Calculated properties

| Formula | Space group | System | Theory | Result |
|---|---|---|---|---|
| diamond (C) | - | substitutional aluminum neighboring a carbon self-interstitial, charge -2, spin 1/2, about Cs symmetry, nucleus: C with 4 C at 1.50 to 1.56 Å, 2.17 Å from the atom with the most spin, mean of 2 alike | hybrid DFT (HSE06) | isotropic HFCC for ¹³C 43.5 MHz; dipolar ¹³C hyperfine coupling constant T (A∥ = a$_{iso}$ + 2T) 3.49 MHz; site spin magnetisation (Voronoi-cell integration) 0.033 electrons; spin-up minus spin-down s occupation in the atom's PAW sphere 0.006 electrons; site-projected net spin of p character (PAW sphere) 0.014 electrons |
| 3C-SiC | F-43m | B on C's site next to B on Si's site, 3C polytype, charge -1, spin 1/2, about C3v symmetry, nucleus: C with 1 B at 1.70 Å and 3 Si at 1.89 to 1.90 Å, 2.93 Å from the atom with the most spin, mean of 3 alike | PBEsol on HSE06 geometries | isotropic HFCC for ¹³C 9.06 MHz; dipolar ¹³C hyperfine coupling constant T (A∥ = a$_{iso}$ + 2T) 5.01 MHz; site spin magnetisation (Voronoi-cell integration) 0.048 electrons |